Cs$_6$Sn$_2$O$_7$ in P2$_1$/c, (10$\bar{1}$) surface plane | DFT (r2SCAN) | specific surface energy 0.32 J/m²
Zr$_6$N$_5$ in C2/m, (131) surface plane | DFT (r2SCAN) | specific surface energy 1.56 J/m²
YRhC in P4$_2$/mmc, (001) surface plane | DFT (r2SCAN) | specific surface energy 1.60 J/m²
MgSnSb2 in I-42d, (110) surface | DFT (r2SCAN) | specific surface energy 0.51 J/m²
cubic perovskite KBiO$_3$, (210) surface plane | DFT (r2SCAN) | specific surface energy 0.93 J/m²
GaSn$_9$ in I$\bar{4}$, (110) surface plane | DFT (r2SCAN) | specific surface energy 0.67 J/m²
LuCuZn2Te4(10-11) surface in R3m | r2SCAN+rVV10 (remark: may be polar) | specific surface energy 0.60 J/m²
Ti$_5$Si$_3$C in P6$_3$/mcm, (0001) surface plane | DFT (r2SCAN) | specific surface energy 2.24 J/m²
GaGeAs in P4$_1$2$_1$2, (111) surface plane | DFT (r2SCAN) | specific surface energy 0.83 J/m²
Ag$_2$HgSiO$_4$ in Fmm2, (100) surface plane | DFT (r2SCAN) | specific surface energy 0.48 J/m²
KHg2AlTe4 in C2221, (021) surface | DFT (r2SCAN) | specific surface energy 0.25 J/m²
ordered K$_{0.25}$Na$_{2.75}$AlF$_6$ in P1, (100) surface plane | DFT (r2SCAN) | specific surface energy 0.56 J/m²
Ta7Mo2Ga3 in P42/mmc, (100) surface | DFT (r2SCAN) | specific surface energy 2.42 J/m²
BiTe in Fm-3m, (100) surface | r2SCAN+rVV10 | specific surface energy 0.22 J/m²
Cs2Te3 in Cmc21, (001) surface | DFT (r2SCAN) | specific surface energy 0.14 J/m²
Ga$_4$Al$_2$P$_4$S$_3$ in Pmn2$_1$, (100) surface plane | DFT (r2SCAN) | specific surface energy 0.77 J/m²
Ni$_4$V$_2$O$_9$ in P$\bar{3}$c1, (10$\bar{1}$4) surface plane | r2SCAN+U (remark: may be polar) | specific surface energy 1.19 J/m²
NaGa$_3$SnP$_4$ in P3m1, (10$\bar{1}$6) surface plane | r2SCAN+rVV10 (remark: may be polar) | specific surface energy 0.93 J/m²
Pd2In2Ga in P-3m1, (02-21) surface | DFT (r2SCAN) | specific surface energy 1.06 J/m²
calcite CaCO$_3$ in R$\bar{3}$c, (10$\bar{1}$7) surface plane | DFT (r2SCAN) | specific surface energy 0.65 J/m² [measured: CaCO3 (R-3c): surface energy 0.23 J/m² (single crystal, solid-vapour)]
LiAlGe$_6$ in P$\bar{1}$, ($\bar{1}$11) surface plane | r2SCAN+rVV10 | specific surface energy 1.06 J/m²
CoAl$_5$Te$_3$O$_{18}$ in Cmm2, (110) surface plane, spin-restricted | DFT (r2SCAN) (remark: may be polar) | specific surface energy 1.81 J/m²
BaZr$_2$Ti$_4$O$_{13}$ in C2/m, (11$\bar{1}$) surface plane | DFT (r2SCAN) (remark: perhaps lowered by a distortion) | specific surface energy 0.46 J/m²
beta-MnSe, (331) surface plane | DFT (r2SCAN) | specific surface energy 0.62 J/m²
Ac2BeO4 in P21/c, (100) surface | DFT (r2SCAN) | specific surface energy 0.96 J/m²
(SF$_3$)(BF$_4$) in I$\bar{4}$, (101) surface plane | r2SCAN+rVV10 (remark: perhaps lowered by a distortion) | specific surface energy 0.09 J/m²
ordered K$_2$SnSbBr$_{0.5}$Cl$_{0.5}$ in R3m, (0001) surface plane | r2SCAN+rVV10 | specific surface energy 0.47 J/m²
Li$_2$Ca$_2$Cu$_3$Zn$_{12}$ in R$\bar{3}$m, (21$\bar{3}$1) surface plane | DFT (r2SCAN) | specific surface energy 1.14 J/m²
Zr7NbMo in R3, (2-1-13) surface | DFT (r2SCAN) | specific surface energy 1.74 J/m²
GaS in R$\bar{3}$m, (0001) surface plane | r2SCAN+rVV10 | specific surface energy 0.13 J/m²
Ti$_2$NbHgB$_4$ in P$\bar{6}$m2, (0001) surface plane | DFT (r2SCAN) | specific surface energy 1.72 J/m²
ScMgRhSn in F$\bar{4}$3m, (100) surface plane | DFT (PBEsol) (remark: may be polar) | specific surface energy 1.26 J/m²